r²SCAN predicts that tetragonal Ti4NbN5 (310) (I4/m) has a surface energy of 1.46 J m-2.
r²SCAN gives orthorhombic W2IrB2 (Pnnm) a formation enthalpy of -0.32 eV atom⁻¹.
r2SCAN+rVV10 predicts that tetragonal CdIn2SnP4 (I-42m) has a bulk modulus B of 69 GPa.
r²SCAN predicts that rhombohedral Ca5Sm2Rh (R-3m) has a width of the hyperbolic energy window of 0.00 eV, a chroma of 7, a lightness index L* of 77, an a* value of 3, a b* (yellowness/blueness) of 6 and a lowest principal plasma energy of 2.93 eV.
r2SCAN's bands fitted to HSE06's (with spin-orbit coupling) predicts that rhombohedral Co3IrGe3Sb6Te3 (R-3) (temperature: 300, bands: hse06, carriers: electrons, doping: 19) has a band gap used in the calculation (HSE06 with spin-orbit coupling) of 0.81 eV.
r²SCAN predicts that hexagonal BeAl4B7 (P-6m2) (spin-orbit: if heavy) has a logarithmic average phonon frequency ω_log of 46.9 meV, a London magnetic penetration depth of the defect-free crystal (r2SCAN plus any SOC correction) of 29 nm, a clean-limit coherence length (r2SCAN, with any SOC correction) of 3085 nm and a r2SCAN λ⟨ω²⟩ with spin-orbit correction where applied of 1437 meV².
r²SCAN gives the (11-21) surface of WC-type VN (P-6m2) a surface energy of 3.63 J m-2.
strained cells' stresses (r2SCAN) predicts that Ca2Pb (Pnma) (temperature: 600, bands: hse06, carriers: electrons, doping: 19) has a longitudinal elastic constant c_l (input to AMSET) of 55 GPa.